First-principles data

| Compound | Symmetry | Functional | Volume [Å³/atom] |
|---|---|---|---|
| GdNi2Ge2 | I4/mmm | r²SCAN | 16 |
| ordered ZrTa$_{0.5}$Nb$_{0.5}$ | Immm, no. 71 | r2SCAN+rVV10 | 20 |
| Zn5TeSe4 | R3m | r2SCAN+rVV10 | 24 |
| Ga$_{5}$CoHf | P4/nmm, no. 129 | r²SCAN | 15 |